Computed values

amorphous HfO2 surface with an OH density of 6.7 nm⁻², HfCl4 adsorbed on a full inhibitor layer of butanoic acid (bound by nPrCOOH + OH* → C4H7O2* + H2O; 5.0 per nm²), surface cell area 1.19 nm²
functional: r2SCAN+rVV10
remark: not checked against measurements; one patch of a glass that a learned potential made
molecular E_ads, negative for exothermic adsorption: -0.46 eV

TiN(111) + 1 ML O (next-layer N sites) + 1/3 ML H (on O), methoxo(methyl)bis(methylcyclopentadienyl)hafnium adsorbed, surface cell area 1.62 nm²
functional: rev-vdW-DF2//r2SCAN+rVV10
remark: not checked against measurements
molecular E_ads, negative for exothermic adsorption: -1.12 eV

amorphous SiO2 surface with an OH density of 4.1 nm⁻², (cyclopentadienyl)tris(dimethylamido)hafnium adsorbed on a full inhibitor layer of CF3COOH (bound by CF3COOH + OH* → C2O2F3* + H2O; 3.4 per nm²), less one molecule per cell,, surface cell area 1.45 nm²
functional: optB88-vdW//r2SCAN+rVV10
remark: not checked against measurements; one patch of a glass that a learned potential made; the slab has a lower form
molecular E_ads, negative for exothermic adsorption: -1.10 eV

Ru(0001) with a (2×2) overlayer of 0.25 ML O in hcp hollow sites, MoO2Cl2 adsorbed on a full inhibitor layer of butanethiol (bound by BuSH → C4H9S* + ½ H2; 5.7 per nm²), surface cell area 1.76 nm²
functional: r2SCAN+rVV10
remark: not checked against measurements
molecular E_ads, negative for exothermic adsorption: -0.61 eV

bare W(110) surface, ZrCl4 adsorbed on a full inhibitor layer of aniline (bound by aniline → C6H6N* + ½ H2; 2.7 per nm²), surface cell area 1.48 nm²
functional: rev-vdW-DF2//r2SCAN+rVV10
remark: not checked against measurements
molecular E_ads, negative for exothermic adsorption: -0.63 eV